Q: What does r²SCAN give for KW4O8 (I4/m)?
A: The theoretical density is 10.21 g cm⁻³, the E_coh per atom is 6.26 eV atom⁻¹ and the electronic density of states at the Fermi level N(E_F) is 0.24 per eV per atom.

Task: estimate the r²SCAN result for KNaSn4 (F-43m).
Answer: theoretical density 4.94 g cm⁻³, decomposition energy (negative if stable) 80 meV per atom, E_coh per atom 2.64 eV atom⁻¹ and electronic density of states at the Fermi level N(E_F) 0.35 per eV per atom

Q: What does r2SCAN+U give for LiCoF4 (P21/c)?
A: The theoretical density is 3.69 g cm⁻³ and the decomposition energy (negative if stable) is -21 meV per atom.

Q: What does r²SCAN give for PtSnTe (P213)?
A: The theoretical density is 10.46 g cm⁻³, the decomposition energy (negative if stable) is 14 meV per atom and the E_coh per atom is 4.29 eV atom⁻¹.

Q: What does r2SCAN+rVV10 give for CaPb3Br8 (Pm-3m)?
A: The theoretical density is 5.65 g cm⁻³, the decomposition energy (negative if stable) is 54 meV per atom and the E_coh per atom is 3.26 eV atom⁻¹.

Q: What does PBE give for CaMoPt (F-43m)?
A: The theoretical density is 8.31 g cm⁻³, the decomposition energy (negative if stable) is 971 meV per atom, the E_coh per atom is 4.20 eV atom⁻¹ and the electronic density of states at the Fermi level N(E_F) is 1.04 per eV per atom.

Task: estimate the r²SCAN result for Be2PtSe3 (P-4m2).
Answer: theoretical density 6.67 g cm⁻³, decomposition energy (negative if stable) 26 meV per atom and E_coh per atom 4.22 eV atom⁻¹

Q: What does r2SCAN+rVV10 give for La2SnSe4 (C2) (NSP calculation)?
A: The theoretical density is 6.28 g cm⁻³ and the E_coh per atom is 5.03 eV atom⁻¹.

Task: estimate the r2SCAN+rVV10 result for RbAgZnTe2 (P21/c).
Answer: theoretical density 5.75 g cm⁻³, decomposition energy (negative if stable) 11 meV per atom and E_coh per atom 2.80 eV atom⁻¹

Q: What does r2SCAN+rVV10 give for LiBi3O4Cl2 (Amm2)?
A: The theoretical density is 7.23 g cm⁻³, the decomposition energy (negative if stable) is 5 meV per atom and the E_coh per atom is 3.93 eV atom⁻¹.

Task: estimate the r2SCAN+rVV10 result for K3Au3P2 (R-3m).
Answer: theoretical density 6.16 g cm⁻³ and E_coh per atom 3.20 eV atom⁻¹

Task: estimate the PBEsol result for MgPtSi (F-43m).
Answer: theoretical density 7.93 g cm⁻³ and electronic density of states at the Fermi level N(E_F) 0.44 per eV per atom

Q: What does r²SCAN give for LaAcO2 (P4/mmm)?
A: The theoretical density is 9.09 g cm⁻³, the decomposition energy (negative if stable) is 144 meV per atom, the E_coh per atom is 6.19 eV atom⁻¹ and the electronic density of states at the Fermi level N(E_F) is 0.51 per eV per atom.

Task: estimate the r²SCAN result for Li4(BH4)Cl3 (Cc).
Answer: theoretical density 1.45 g cm⁻³ and E_coh per atom 3.36 eV atom⁻¹

Q: What does r2SCAN+rVV10 give for LuSiI (P-3m1)?
A: The theoretical density is 6.99 g cm⁻³, the decomposition energy (negative if stable) is 41 meV per atom, the E_coh per atom is 4.66 eV atom⁻¹ and the electronic density of states at the Fermi level N(E_F) is 0.25 per eV per atom.

Q: What does r2SCAN+rVV10 give for RbCu2RhBr6 (P-31m)?
A: The theoretical density is 4.35 g cm⁻³, the decomposition energy (negative if stable) is 95 meV per atom and the E_coh per atom is 3.06 eV atom⁻¹.

Q: What does r2SCAN+rVV10 give for CaSiN2 (I-42d)?
A: The theoretical density is 3.36 g cm⁻³, the decomposition energy (negative if stable) is -60 meV per atom and the E_coh per atom is 5.65 eV atom⁻¹.

Q: What does r2SCAN+rVV10 give for TlYSe2 (P63/mmc)?
A: The theoretical density is 6.56 g cm⁻³, the decomposition energy (negative if stable) is -54 meV per atom and the E_coh per atom is 4.63 eV atom⁻¹.
When TlYSe2 (monoclinic) is measured, the density is 6.34 g/cm³ (X-ray).

Task: estimate the r2SCAN+rVV10 result for Ca4Ni3C5 (C2/m).
Answer: theoretical density 3.57 g cm⁻³, E_coh per atom 5.44 eV atom⁻¹ and electronic density of states at the Fermi level N(E_F) 0.20 per eV per atom

Q: What does r²SCAN give for KBaNb2N4 (P21/m)?
A: The theoretical density is 5.14 g cm⁻³, the decomposition energy (negative if stable) is 22 meV per atom, the E_coh per atom is 5.48 eV atom⁻¹ and the electronic density of states at the Fermi level N(E_F) is 0.23 per eV per atom.

Task: estimate the r²SCAN result for ZrGa2 (Cmmm).
Answer: theoretical density 7.21 g cm⁻³, decomposition energy (negative if stable) 26 meV per atom, E_coh per atom 4.41 eV atom⁻¹ and electronic density of states at the Fermi level N(E_F) 0.31 per eV per atom

Task: estimate the r2SCAN+rVV10 result for LiWO3(OH)·H2O (P21).
Answer: theoretical density 4.95 g cm⁻³ and decomposition energy (negative if stable) 26 meV per atom

Q: What does r²SCAN give for RbNbB2O6 (Pmn21)?
A: The theoretical density is 3.49 g cm⁻³, the decomposition energy (negative if stable) is -9 meV per atom and the E_coh per atom is 6.36 eV atom⁻¹.

Q: What does r²SCAN give for Zr3Nb2Si3C (Pc)?
A: The theoretical density is 6.23 g cm⁻³, the decomposition energy (negative if stable) is 267 meV per atom, the E_coh per atom is 6.40 eV atom⁻¹ and the electronic density of states at the Fermi level N(E_F) is 0.32 per eV per atom.